Simulation summary

Li₄CoAuIn₂ in R3m, #160
functional: DFT-PBEsol
density of states within about 0.2 eV of the Fermi level: 0.531 states/eV per atom
spin polarisation near the Fermi level: -18.84 %
largest spin moment on one atom: 0.482 μB

PdPb₂ in I4/mcm, #140
functional: DFT-r2SCAN
density of states within about 0.2 eV of the Fermi level: 0.485 states/eV per atom

WGe₂ in I4/mmm, #139
functional: DFT-r2SCAN
density of states within about 0.2 eV of the Fermi level: 0.209 states/eV per atom
mean Fermi velocity: 4.773 10⁵ m/s

MoTaSe₄ in P6̄m2, #187
functional: LDA (VWN)
density of states within about 0.2 eV of the Fermi level: 0.451 states/eV per atom

RuPtInSb in Cm, #8, (001)-plane biaxial strain: -1.2%
functional: DFT-r2SCAN
density of states within about 0.2 eV of the Fermi level: 0.407 states/eV per atom
energy relative to the unstrained cell: 4.505 meV/atom
mean in-plane stress, positive in tension: -3.161 GPa

Pb₄Ge₃Sn in P3m1, #156
functional: DFT-PBE
density of states within about 0.2 eV of the Fermi level: 0.279 states/eV per atom

hcp Cu in P63/mmc, started as P-3m1
functional: r2SCAN+D3(BJ)
density of states within about 0.2 eV of the Fermi level: 0.318 states/eV per atom
mean Fermi velocity: 10.01 10⁵ m/s

cubic TaC
functional: DFT-PBEsol
density of states within about 0.2 eV of the Fermi level: 0.315 states/eV per atom
mean Fermi velocity: 9.581 10⁵ m/s

Fe6SnAs in P-6m2, -1% biaxial strain in the (0001) plane
functional: DFT-PBE
density of states within about 0.2 eV of the Fermi level: 0.622 states/eV per atom
spin polarisation near the Fermi level: -9.24 %
largest spin moment on one atom: 2.413 μB
energy relative to the unstrained cell: 1.915 meV/atom
mean in-plane stress, positive in tension: -2.399 GPa

CoSi in P6₃/mmc, #194, NiAs-type before relaxation
functional: DFT (LDA)
density of states within about 0.2 eV of the Fermi level: 0.479 states/eV per atom
mean Fermi velocity: 5.438 10⁵ m/s
energy relative to the P213 structure: 254.1 meV/atom

FeNiCl4 in Cmmm
functional: DFT-PBEsol
density of states within about 0.2 eV of the Fermi level: 0.792 states/eV per atom
spin polarisation near the Fermi level: -51.05 %
largest spin moment on one atom: 3.333 μB

Al₂Cu in P3̄m1, #164, (112̄0)-plane biaxial strain: +4.5%
functional: DFT (LDA)
density of states within about 0.2 eV of the Fermi level: 0.267 states/eV per atom
mean Fermi velocity: 10.52 10⁵ m/s

fluorite-type CrH₂
functional: DFT-PBE
remark: not the ground state
density of states within about 0.2 eV of the Fermi level: 0.564 states/eV per atom
mean Fermi velocity: 3.281 10⁵ m/s
spin polarisation near the Fermi level: 25.33 %
largest spin moment on one atom: 0.968 μB
Drude plasma energy (mean over directions): 5.344 eV
resistivity times mean free path, ρλ (mean over directions): 5.991 10⁻¹⁶ Ω m²

cubic perovskite BaBiO₃
functional: DFT-PBEsol
density of states within about 0.2 eV of the Fermi level: 0.160 states/eV per atom
energy relative to the C2/m structure: 26.21 meV/atom

AuCuAl₄ in I422, #97
functional: DFT-PBE
density of states within about 0.2 eV of the Fermi level: 0.339 states/eV per atom

Au3Cd in Pm-3m
functional: optB88-vdW
density of states within about 0.2 eV of the Fermi level: 0.307 states/eV per atom

BaCuHfO₄ in I4mm, #107
functional: PBE+U
density of states within about 0.2 eV of the Fermi level: 0.093 states/eV per atom

Pt2Cu in I4/mmm, on the lattice of Co2Cu
functional: DFT-PBE
density of states within about 0.2 eV of the Fermi level: 0.917 states/eV per atom
mean Fermi velocity: 4.520 10⁵ m/s

AgCu₂Al in Fm3̄m, #225
functional: DFT-r2SCAN
density of states within about 0.2 eV of the Fermi level: 0.253 states/eV per atom
mean Fermi velocity: 13.05 10⁵ m/s

Ti₄WN₅ in Immm, #71
functional: rSCAN
density of states within about 0.2 eV of the Fermi level: 0.428 states/eV per atom

ZnGeN₂ in P6̄m2, #187
functional: PBE+D3(BJ)
density of states within about 0.2 eV of the Fermi level: 0.368 states/eV per atom
mean Fermi velocity: 3.278 10⁵ m/s

Ta2W2C3N in Fmm2
functional: PW91
density of states within about 0.2 eV of the Fermi level: 0.382 states/eV per atom

TaW₂Mo₂C₅ in P3m1, #156, at a pressure of 6 GPa
functional: DFT-PBE
density of states within about 0.2 eV of the Fermi level: 0.280 states/eV per atom

SnGe in Pmma, #51, [100], [010] shear strain component = +1.5%
functional: DFT-PBE
remark: doubtful
density of states within about 0.2 eV of the Fermi level: 0.115 states/eV per atom

WMo₆ in Fmmm, #69, (001)-plane biaxial strain: +0.75%
functional: DFT-PBEsol
density of states within about 0.2 eV of the Fermi level: 0.567 states/eV per atom
energy relative to the unstrained cell: 2.298 meV/atom
mean in-plane stress, positive in tension: 3.419 GPa

TaWS₄, nanosheet, +4.5% uniaxial strain along the shortest lattice vector
functional: DFT-PBE
density of states within about 0.2 eV of the Fermi level: 0.388 states/eV per atom
energy relative to the unstrained cell: 21.16 meV/atom
uniaxial stress, positive in tension: 4.623 N/m

Sb in I4₁/amd, #141
functional: DFT (LDA)
density of states within about 0.2 eV of the Fermi level: 0.525 states/eV per atom
mean Fermi velocity: 13.80 10⁵ m/s

B₅N₃P₂ in R3m, #160, cell parameters taken from B₅N₃As₂
functional: DFT-PBEsol
density of states within about 0.2 eV of the Fermi level: 0.045 states/eV per atom

VMoSiN in R3m, #160, at a pressure of 1.5 GPa
functional: DFT-PBE
density of states within about 0.2 eV of the Fermi level: 0.700 states/eV per atom
mean Fermi velocity: 3.205 10⁵ m/s

NiPb₂ in Pnnm, #58, cell parameters taken from NiSb₂
functional: AM05
density of states within about 0.2 eV of the Fermi level: 0.541 states/eV per atom

WZrS₂Te₂ in P6̄m2, #187
functional: PBE+D3(BJ)
density of states within about 0.2 eV of the Fermi level: 0.549 states/eV per atom
shear modulus (Hill average): 24.01 GPa
Young's modulus (Hill average): 61.67 GPa
elastic constant C11: 129.5 GPa
elastic constant C12: 49.25 GPa
elastic constant C13: 16.57 GPa

LuTaPtZn in P4mm, #99, cell parameters taken from ScTaPtZn
functional: DFT-PBEsol
density of states within about 0.2 eV of the Fermi level: 0.650 states/eV per atom
mean Fermi velocity: 3.970 10⁵ m/s